[GGA-PBEsol] SrHfV2O8 [P-3m1], neutral O vacancy (1-fold site), 36-atom cell, from the pure elements: formation energy = 4.72 eV
[mTASK] ditantalum pentoxide [No. 59]: calculated widest gap near the Fermi level = 3.556 eV, calculated gap between filled and empty levels = 3.556 eV [experiment: Ta2O5 (phase not stated): band gap = 4.0 eV (approximate)]
[LDA] La4BiAs2Te [No. 10], Bi(Te) (q = 0), 32-atom simulation cell: density of states within about 0.4 eV of the Fermi level = 0.283 states/eV per atom
[r²SCAN] V7W2Mo2(100) [No. 12], thickness t = 5.4 Å: density of states within about 0.2 eV of the Fermi level = 1.247 states/eV per atom
[r²SCAN] Ca3ZnAl3Sn2 [No. 157], In(Sn), 1 of 12 replaced: substitution energy = 0.43 eV
[r²SCAN] MgCdSSe(010) [No. 26], thickness t = 21.5 Å: electron affinity = 4.17 eV
[GGA-PBEsol] MgCdSn2F12 [I4/mmm] (remark: doubtful: the cell and its end members may not have kept one structure): energy of mixing from MgSnF6 and CdSnF6 in the P4/mmm structure = -4.301 meV/atom
[HSE] Rb4BeP2 [R-3m], (11-20) surface, 11.5 Å film: calculated band gap = 1.00 eV